{"formula": "one Cs atom on free-standing single-layer h-BN with a one-ring hole of six atoms, mono-H-terminated at its 6 rim atoms", "case": "as adsorbed", "xc": "r2SCAN+rVV10", "shortest Cs–H interatomic distance [angstrom]": 3.39}